crystal; symmetry; case; functional; remark; result
(100) orthorhombic BiPO4 surface; Cmcm, #63; 10.5-Å-thick slab; TM; doubtful: it includes the strain energy of another functional's geometry; surface energy γ 0.5 J m⁻²
(11-20) rhombohedral NaLuO2 surface; R-3m, #166; 9.9-Å-thick slab; DFT (PBEsol); -; ionization potential (IP) 4.2 eV
(100) monoclinic Cu2HfS3 surface; P2_1/m, #11; 6.0-Å-thick slab; DFT (r2SCAN); -; surface energy γ 0.3 J m⁻²
W6Si3C2N; P2; -; PET-MAD-S 1.6 (machine-learned potential); -; "speed of sound (shear waves, polycrystal) 2.979 km s⁻¹; elastic Debye temperature θD 422.6 K"
(110) tetragonal V4MnAl surface; P4/mmm, #123; 8.4-Å-thick slab; r2SCAN+rVV10; -; work function Φ 4.8 eV
monoclinic Ca2ScAgTe4; P2/m, #10; Cu replacing Ca (site 2 of 2), 1 of 8 replaced; DFT (PBEsol); -; substitutional energy 3.7 eV
MnFe7; Cmmm; (010) surface, 3.9 Å film; DFT (r2SCAN); -; net magnetic moment μ 3.0 Bohr magnetons per atom
hexagonal Ti4GeC2P; P-6m2, #187; neutral Ge interstitial, supercell size: 32 atoms; DFT (PBEsol); -; D(E) averaged from about 0.4 eV below to about 0.4 eV above EF 0.429 states/eV per atom
BaMgAsF; P4/nmm; Si substituting for As, 1 in 8; DFT (PBEsol); -; "theoretical largest energy gap near the Fermi level 1.107 eV; theoretical highest occupied to lowest unoccupied eigenvalue gap 0.000 eV"
(110) tetragonal CrTiZrN3 surface; I4mm, #107; 6.5-Å-thick slab; hybrid DFT (HSE06); -; theoretical band gap Eg 0.0 eV
trigonal ordered InP0.5As0.5; P3m1, #156; -; hybrid DFT (HSE06); -; D(E) averaged from about 0.4 eV below to about 0.4 eV above EF 0.274 states/eV per atom
Ta2Mo; I4/mmm; -; hybrid DFT (HSE06); -; D(E) averaged from about 0.4 eV below to about 0.4 eV above EF 0.804 states/eV per atom